Computed values

Crystal & Space group & Case & Theory & Result \\
\hline
Zr3TiC2Pb2 & P3m1 & - & HISS+SOC & density of states N(E) averaged over approximately E$_{F}$ ± 0.2 eV 0.346 states/eV per atom \\
PbU & Pm-3m & - & rVV10 & density of states N(E) averaged over approximately E$_{F}$ ± 0.2 eV 2.155 states/eV per atom; Fermi velocity averaged over the Fermi surface 1.681 10⁵ m/s; spin polarization near the Fermi level 67.67 %; maximum site-projected spin moment 2.794 Bohr magnetons \\
CoIrLaSi$_{2}$ & I-4m2 & - & HSE06 & density of states N(E) averaged over approximately E$_{F}$ ± 0.2 eV 0.245 states/eV per atom \\
SnMoS$_{2}$Se$_{2}$ & R3m & at 3 GPa & rev-vdW-DF2 & density of states N(E) averaged over approximately E$_{F}$ ± 0.2 eV 0.300 states/eV per atom \\